When the (10-10) surface plane of hexagonal GaN in P63mc (hexagonal wurtzite, slab model 19.3 Å thick, atomic positions relaxed in the 1×1 surface unit cell, split between atomic planes spaced 1.84 Å, each surface exposing both gallium and nitrogen) is calculated with r2SCAN meta-GGA (remark: may be a surface state), the depth of the highest filled level below the vacuum level is 5.87 eV.